First-principles data

Crystal  Case  Method  Remark  Result
reaction Rh(cod)(Cp)* → Rh(cod)* + (Cp)* on Rh(211)  cod: 1,5-cyclooctadiene  r²SCAN+rVV10//rev-vdW-DF2  the same calculation in rev-vdW-DF2 missed its lab check; an adsorbate's ring lies on the surface, and has nearly left its metal; the slab's lower magnetic state isn't used  reaction barrier measured from the adsorbed reactant 0.31 eV
CH3OH* → CH3* + OH* on the Ru(10-15) surface with 1.8 PhEt nm⁻² preadsorbed  1.69 nm² cell, PhEt: ethylbenzene  optB88-vdW//rev-vdW-DF2  the same calculation in rev-vdW-DF2 missed its lab check on clean surfaces' barriers; only an estimate, as no saddle converged  reaction barrier measured from the adsorbed reactant 1.48 eV; Ea,rev (from separately adsorbed products) 2.72 eV; transition-state level on the energy profile, with the gas-phase reactant as zero 0.77 eV
the reaction Cu(hfac)(cod)* → Cu(hfac)* + cod* on Al/Cu-terminated θ-CuAl2(101)  cod: 1,5-cyclooctadiene, hfac: hexafluoroacetylacetonate  optB88-vdW//rev-vdW-DF2  the same calculation in rev-vdW-DF2 missed its lab check; it probably has a faster way to split  reaction barrier measured from the adsorbed reactant 0.38 eV; transition-state level on the energy profile, with the gas-phase reactant as zero -2.30 eV
reaction SiF* → F* + Si* on Si-terminated tetragonal WSi2(112) precovered with 16.9 Si per nm²  lateral cell area: 1.24 nm²  rev-vdW-DF2  this method missed its lab check on clean surfaces' barriers; the surface itself rearranges; the layer rearranges into a lower form than its reference; the layer has a lower arrangement that the search missed; counts from the reactant's rearranged layer  reaction barrier measured from the adsorbed reactant 1.45 eV
reaction Ir(cod)(Cp)* → Ir(cyclo[CCH2CH2CHCHCH2CH2CH])(Cp)* + H* on Ir(211) precovered with 1.6 (Cp) per nm²  1.82 nm² cell, cod: 1,5-cyclooctadiene  optB88-vdW//rev-vdW-DF2  the same calculation in rev-vdW-DF2 missed its lab check on clean surfaces' barriers; an adsorbate's ring lies on the surface, and has nearly left its metal; the barrier may be far too high, as the path may not begin at the reactant's lowest pose  reaction barrier measured from the adsorbed reactant 0.92 eV
reaction Ni(EtCp)2* → Ni(cyclo[C(CHCH3)CHCHCHCH])(EtCp)* + H* on Ni/Si-terminated NiSi(111) precovered with 3.9 I per nm²  lateral cell area: 1.54 nm²  optB88-vdW//rev-vdW-DF2  the same calculation in rev-vdW-DF2 missed its lab check on clean surfaces' barriers; the layer rearranges into a higher form than its reference, and a lower one may exist  reaction barrier measured from the adsorbed reactant 0.96 eV; transition-state energy relative to that on the clean surface, both referenced to the gas phase 0.29 eV
the reaction Hf(N(CH3)2)3(NH2)(Cp)* → Hf(N(CH3)2)2(NH2)(Cp)* + N(CH3)2* on Hf/N-terminated HfN(100)  -  RPBE//rev-vdW-DF2  -  reaction barrier measured from the adsorbed reactant 0.31 eV
reaction SiH3CH3* → CH3* + SiH3* on Si-terminated CoSi2(111) precovered with 0.7 iPr-dad per nm²  1.49 nm² cell, iPr-dad: 1,4-diisopropyl-1,4-diazabutadiene  optB88-vdW//rev-vdW-DF2  the same calculation in rev-vdW-DF2 missed its lab check on clean surfaces' barriers  reaction barrier measured from the adsorbed reactant 2.02 eV; Ea,rev (from separately adsorbed products) 2.64 eV; transition-state level on the energy profile, with the gas-phase reactant as zero 1.56 eV
dissociation of adsorbed AlH into adsorbed Al and H on Ni(111)  -  rev-vdW-DF2  this method missed its lab check; the saddle is mainly another motion than the bond's breaking  reaction barrier measured from the adsorbed reactant 0.73 eV
the reaction Ni(tmeda)Cl2* → Ni(CH3N(CH2)CH2CH2N(CH3)CH3)Cl2* + H* on Al/Ni-terminated NiAl(110) precovered with 5.5 C2H5 per nm²  1.64 nm² cell, tmeda: tetramethylethylenediamine  RPBE//rev-vdW-DF2  the layer has a lower arrangement that the search missed; the search may have missed a lower arrangement of the layer; the barrier may be too low, as DFT didn't follow the whole path; may be bound too weakly, as this method favours another spin; the reactant is unbound in this method, so this means little  reaction barrier measured from the adsorbed reactant 1.85 eV
SiHCl3* → SiHCl2* + Cl* over RuSi(110) in the CsCl structure type, Ru/Si-terminated, carrying 3.1 PF3/nm²  lateral cell area: 0.97 nm²  optB88-vdW//rev-vdW-DF2  the same calculation in rev-vdW-DF2 missed its lab check on clean surfaces' barriers; the path may rise further; only an estimate, as no saddle converged  reaction barrier measured from the adsorbed reactant 0.58 eV; Ea,rev (from separately adsorbed products) 1.13 eV; transition-state level on the energy profile, with the gas-phase reactant as zero -0.04 eV
the reaction CH3OH* → CH3* + OH* on Mo(110) precovered with 12.5 CO per nm²  1.12 nm² cell  rev-vdW-DF2  this method missed its lab check on clean surfaces' barriers  reaction barrier measured from the adsorbed reactant 1.27 eV; Ea,rev (from separately adsorbed products) 1.99 eV; transition-state level on the energy profile, with the gas-phase reactant as zero 0.77 eV; transition-state energy relative to that on the clean surface, both referenced to the gas phase 0.59 eV
reaction Pt(CH3)2(CO)2* → Pt(CH2)(CH3)(CO)2* + H* on Si-terminated PtSi(011) (axes b < a < c) precovered with 3.8 N(CH3)2 per nm²  lateral cell area: 1.58 nm²  RPBE//rev-vdW-DF2  the reactant is unbound in this method, so this means little  reaction barrier measured from the adsorbed reactant 1.16 eV
the reaction Ta(CH3)3(NH2)Cl2* → Ta(CH3)3Cl2* + NH2* on N-terminated ε-TaN(10-11)  -  rev-vdW-DF2  this method missed its lab check; a bond is so stretched that an adsorbate may be little more than its pieces; a pose with a barely broken bond is lower; the barrier may be too low, as DFT didn't follow the whole path  reaction barrier measured from the adsorbed reactant 0.11 eV
reaction Zr(CH3)* → Zr* + CH3* on Al-terminated D023-ZrAl3(110)  -  optB88-vdW//rev-vdW-DF2  the same calculation in rev-vdW-DF2 missed its lab check; the saddle has no imaginary mode on a rigid slab  reaction barrier measured from the adsorbed reactant 0.88 eV
elementary step CH2C(O)CHC(O)O* + * → CHC(O)CHC(O)O* + H* on Pt(111)  -  optB88-vdW//rev-vdW-DF2  the same calculation in rev-vdW-DF2 missed its lab check  reaction barrier measured from the adsorbed reactant 1.10 eV
reaction Al(CH3CH(CH2)CH3)3* → Al(CH3CH(CH2)CH3)2* + CH3CH(CH2)CH3* on Al/Sc-terminated Al3Sc(111) precovered with 2.0 Me-amd per nm²  2.03 nm² cell, Me-amd: N,N'-dimethylacetamidinate  RPBE//rev-vdW-DF2  the layer rearranges into a higher form than its reference, and a lower one may exist; the reactant is unbound in this method, so this means little  reaction barrier measured from the adsorbed reactant 0.90 eV
reaction MoH2Cp2* → MoHCp2* + H* on Mo/Si-terminated tetragonal MoSi2(110)  -  RPBE//rev-vdW-DF2  -  reaction barrier measured from the adsorbed reactant 0.33 eV; transition-state level on the energy profile, with the gas-phase reactant as zero -0.46 eV
the reaction HCl* → Cl* + H* on Si-terminated NiSi2(111) precovered with 10.4 Si per nm²  1.15 nm² cell  r²SCAN+rVV10//rev-vdW-DF2  the same calculation in rev-vdW-DF2 missed its lab check on clean surfaces' barriers  reaction barrier measured from the adsorbed reactant 0.09 eV; Ea,rev (from separately adsorbed products) 1.94 eV; transition-state level on the energy profile, with the gas-phase reactant as zero -0.33 eV; transition-state energy relative to that on the clean surface, both referenced to the gas phase -0.40 eV
elementary step CH3CH2CH3* + * → CH3CHCH3* + H* on W(110)  -  RPBE//rev-vdW-DF2  the reactant is unbound in this method, so this means little  reaction barrier measured from the adsorbed reactant 0.86 eV
dissociation of adsorbed B2 into 2 adsorbed B atoms on Co/Si-terminated CoSi(100)  -  r²SCAN+rVV10//rev-vdW-DF2  the same calculation in rev-vdW-DF2 missed its lab check; the surface itself rearranges; the saddle has no imaginary mode on a rigid slab; the slab's lower magnetic state isn't used; the top lies below the separated reactants or products  reaction barrier measured from the adsorbed reactant 1.71 eV
surface reaction CH3NH2* → CH3* + NH2* on η2 CuAl(001) (Al/Cu termination, b < c < a setting)  -  r²SCAN+rVV10//rev-vdW-DF2  the same calculation in rev-vdW-DF2 missed its lab check  reaction barrier measured from the adsorbed reactant 2.05 eV; transition-state level on the energy profile, with the gas-phase reactant as zero 0.59 eV
the reaction CH3CH2CHC* → CH3CHCHC* + H* on Si/Ti-terminated C54-TiSi2(131) (axes a < b < c)  -  r²SCAN+rVV10//rev-vdW-DF2  the same calculation in rev-vdW-DF2 missed its lab check  reaction barrier measured from the adsorbed reactant 0.43 eV
reaction Al(N(CH3)2)3* → Al(N(CH3)2)2* + N(CH3)2* on Al-terminated RuAl(100) precovered with 1.9 tmm per nm²  1.61 nm² cell, tmm: trimethylenemethane  r²SCAN+rVV10//rev-vdW-DF2  the same calculation in rev-vdW-DF2 missed its lab check on clean surfaces' barriers  reaction barrier measured from the adsorbed reactant 0.82 eV; transition-state level on the energy profile, with the gas-phase reactant as zero -1.74 eV; transition-state energy relative to that on the clean surface, both referenced to the gas phase 0.45 eV
the reaction cyclo[CH(SiCl3)CHCHCHCH]* → cyclo[CH(SiCl2)CHCHCHCH]* + Cl* on Si-terminated ZrSi2(021) (axes c < a < b)  -  r²SCAN+rVV10//rev-vdW-DF2  the same calculation in rev-vdW-DF2 missed its lab check; DFT didn't follow the whole path  reaction barrier measured from the adsorbed reactant 1.40 eV; transition-state level on the energy profile, with the gas-phase reactant as zero -0.28 eV
the reaction SiH3Cl* → SiH3* + Cl* on Si-terminated NbSi2(10-12) precovered with 9.1 Cl per nm²  1.53 nm² cell  RPBE//rev-vdW-DF2  the surface itself rearranges; the layer rearranges into a lower form than its reference; an adsorbed state may be short-lived; the layer has a lower arrangement that the search missed; the barrier may be too high, as the path starts above the reactants' lowest state; counts from the reactant's rearranged layer; the top may be too high, as its layer is in a higher form than the reactant's; the search may have missed a lower arrangement of the layer; may include a further rebuilding of the surface; the reactant is unbound in this method, so this means little  reaction barrier measured from the adsorbed reactant 3.24 eV